Calculated properties

## hexagonal O₁₁SrTa₄ (space group P6₃22)
r²SCAN+D3(BJ)-ATM results
formation energy: -3.24 eV/atom

## tetragonal AlFe₂Zn (space group I4̄m2)
DFT-LDA results
computed band gap: 0.00 eV

## tetragonal Br₄Cl₂PdRb₂ (space group I4/mmm), neutral V_Cl defect, 36-atom simulation cell, with respect to the elemental phases
SevenNet-l3i5 (machine-learned potential) results
formation energy: 0.65 eV

## tetragonal Ag₂CuSbSe₄ (space group I4̄2m)
MACE-MPA-0 (machine-learned potential) results
shear modulus (Hill average): 10.66 GPa
Young's modulus (Hill average): 29.68 GPa
elastic constant C11: 52.38 GPa
elastic constant C12: 38.95 GPa
elastic constant C13: 42.61 GPa
elastic constant C33: 62.27 GPa

## rhombohedral Co₂FeNi₂(101̄1) (space group R3̄m), t_film = 4.2 Å
GGA-PBEsol results
computed band gap: 0.00 eV

## Y2Sc3In2N7 (space group R3m), Hf substituting for Sc (site 3 of 3), 1 in 9
r²SCAN+SOC results
remark: doubtful: it includes the strain energy of another functional's geometry
substitution energy: 0.10 eV

## hexagonal KPZn(112̄0) (space group P6₃/mmc), t_film = 8.1 Å
BEEF-vdW results
electron affinity: 2.76 eV

## wadsleyite (magnesium orthosilicate), Mn_Si defect, sublattice concentration 1/8
GGA-PBEsol results
substitution energy: 4.76 eV

## Hf3Cu2Zn3 (space group P-62m)
r2SCAN meta-GGA results
density of states within about 0.4 eV of the Fermi level: 0.736 states/eV per atom

## tetragonal Co₅Pd₂Pt₃ (space group P4/mmm), Au_Co defect (next to 4 Co, 4 Pd and 4 Pt), 20% Au substitution
PBEsol+DMFT results
largest lasting moment of a d shell in the paramagnet: 1.859 μB
largest instantaneous moment of a d shell: 1.963 μB

## trigonal Cd₂SeTe₅Zn₄ (space group P3m1), neutral Teᵢ defect, supercell size: 36 atoms
GGA-PBEsol results
largest shift of a host atom: 1.295 Å

## monoclinic CaO₁₂Sr₃Zr₄ (space group Pm)
MS0 results
mean electron effective mass: 0.73 m_e

## tetragonal ordered Hf₀.₈Zr₀.₂C(110) (space group I4/m), t_film = 10.3 Å
GGA-PBEsol results
computed band gap: 0.00 eV

## tetragonal CuO₂Sr, Fe_Cu defect, sublattice concentration 1/8
HSE06 hybrid DFT results
remark: doubtful: the cells may be in different spin or electronic states, so their differences needn't come from the stated change
density of states within about 0.4 eV of the Fermi level: 0.021 states/eV per atom

## Ru2AlGa3 (space group C2)
TM results
volume: 13.8 Å³/atom

## orthorhombic AuIn₃SbSn (space group Pmm2), Bi_Sn defect, sublattice concentration 1/4
r²SCAN+D3(BJ) results
density of states within about 0.4 eV of the Fermi level: 0.456 states/eV per atom